Simulation summary

Within PBEsol, the (100) surface of Fe2Pd3Ni [C2/m] (7.9 Å film) is found to have a work function φ of 4.4 eV.
Tl2MnBrCl5 [I4mm] was studied in LDA, where its harmonic mean of the directional hole effective masses equals 0.656 m_e, its maximum atom-resolved spin moment equals 2.646 μB, its magnetocrystalline anisotropy energy (positive for an easy axis) equals -0.033 meV/atom, its MAE per unit volume (positive for easy-axis anisotropy) equals -0.228 MJ/m³, its orbital moment of the most magnetic element equals 0.003 μB and its ΔH_mix relative to Tl2MnBr6 (Fm-3m) and Tl2MnCl6 (Fm-3m) equals 1.709 meV/atom.
Ti2CoIrGe2 [Pmc21] was studied in HSE06, where its V/N equals 14 A^3/atom.
Within r2SCAN, Co2AgCu [R-3m] is found to have a V/N of 13 A^3/atom.
Within r2SCAN, Pb substituting for In in MnRh2In [P4/mmm] (under -1% of biaxial strain in the (001) plane, 1 in 8) is found to have a density of states N(E) averaged over approximately E_F ± 0.4 eV of 0.423 states/eV per atom, a spin polarization around the Fermi energy of 51.04 %, a cell spin magnetic moment of 37.4 μB and a maximum atom-resolved spin moment of 4.010 μB.
A silicon-on-germanium substitution in SrMg6Ge2 [P4/mmm] (sublattice concentration 1/8) was studied in r2SCAN+SOC, where its substitutional energy equals 0.4 eV.
Within PBEsol, K3H2F [Immm] is found to have a polycrystalline transverse sound velocity of 2.666 km s⁻¹ and a θ_D^el of 320.4 K.
Within SevenNet-0+D3(BJ) (machine-learned potential), Pb2TiRuO6 [Pm] is found to have a formation energy of -1.7 eV/atom.